Simulation summary

According to r2SCAN molecular dynamics, one impact of a neutral 25 eV Ar atom on Si$_{0.5}$Ge$_{0.5}$(100)-(2×1):Cl surface with one Cl bonded to each dimer atom (incident along the normal, on a line that passes 1.58 Å from Cl 1.9 Å above the top and 1.82 Å from Si 2.5 Å below the top, slab at 0 K) (remark: not checked against measurements; one trajectory, not a mean) has an angle of reflection θ$_r$ of Ar relative to the normal of 29 deg and an angle between the incident and final velocities of the scattered Ar of 151 deg.
According to r2SCAN molecular dynamics, one impact of a neutral 15 eV Ar atom on Si(100)-(2×1) with F-saturated dimers (1 F on each dimer Si) (incident along the normal, aimed at a point 0.1 Å from the highest atom, which is F, on a line that passes 0.11 Å from F 1.5 Å above the top and 0.60 Å from Si at the top, slab at 0 K) (remark: not checked against measurements; one trajectory, not a mean) has an angle of reflection θ$_r$ of Ar relative to the normal of 14 deg and an angle between the incident and final velocities of the scattered Ar of 166 deg.
According to r2SCAN molecular dynamics, one impact of a neutral 15 eV Ar atom on fluorinated monoclinic HfO$_2$($\bar{1}$11) at a coverage of 18.3 F nm⁻² (incident along the normal, on a line that passes 1.14 Å from F 1.0 Å above the top and 1.30 Å from Hf 0.5 Å below the top, slab at 0 K) (remark: not checked against measurements; one trajectory, not a mean) has an angle of reflection θ$_r$ of Ar relative to the normal of 19 deg and an angle between the incident and final velocities of the scattered Ar of 161 deg.